compound; space group; experiment; method; remark; formation enthalpy [eV/atom]
rhombohedral Cd4S3; R-3m; -; DFT (PBEsol); -; -0.39
trigonal Zn2Ga2S2Se3; P-3m1; -; rev-vdW-DF2; -; -0.62
tetragonal Zr2RhNiCu2In2; P-4m2; -; hybrid DFT (HSE06); doubtful: it includes the strain energy of another functional's geometry; -0.50
monoclinic La8Y2Sb2SeS3; C2/m; -; DFT (r2SCAN); -; -1.30
tetragonal In3PBi2; P4/mmm; -; MS-PBEl; -; 0.16
tetragonal Ca4PSe2Cl; I4/mmm; -; MACE-MPA-0 (machine-learned potential); -; -1.86
monoclinic LaPtAu2; C2/c; -; DFT (PBEsol); -; -0.75
trigonal Mn2FePt9; P-3m1; -; rVV10; doubtful: it includes the strain energy of another functional's geometry; -0.24
cubic SrNiYTaO6; F-43m; -; hybrid DFT (HSE06); -; -2.79
orthorhombic Ti3Ni3GeSi2; Imm2; -; SevenNet-0 (machine-learned potential); -; -0.70
orthorhombic Mo2RhCu5; Amm2; -; PET-OMat-S (machine-learned potential); -; 0.25
NaAu2PO4; I-42m; -; SevenNet-0 (machine-learned potential); -; -1.21
cubic Zn3GeO; Pm-3m; -; DFT-LDA; -; -0.20
orthorhombic SrLaNaSTe2; Cmcm; -; hybrid DFT (HSE06); doubtful: it includes the strain energy of another functional's geometry; -1.71
tetragonal Cr7Si; I4/mmm; -; SOGGA11; doubtful: it includes the strain energy of another functional's geometry; -0.02
rhombohedral K3AlF6; R-3; K3AlF6 (I41/a): formation enthalpy -3358.1 kJ/mol; DFT (PBEsol); -; -3.19